Simulation summary

## trigonal ZrS2(0001) on a rhombohedral ZnTiO3(0001) substrate
r2SCAN+rVV10 with HSE06 band edges results
valence band offset Ev(ZrS2) − Ev(ZnTiO3): -0.102 eV
conduction band offset Ec(ZrS2) − Ec(ZnTiO3): -3.19 eV

## cubic Mg2Si(111) on a cubic Si(110) substrate, fit 2
r2SCAN+rVV10 with HSE06 band edges results
valence band offset Ev(Mg2Si) − Ev(Si): 0.187 eV
conduction band offset Ec(Mg2Si) − Ec(Si): -0.391 eV
experimental value: Mg2Si on Si: Schottky barrier for electrons 0.52 eV (heavily doped n-type, annealed 300 C, contact resistivity versus doping)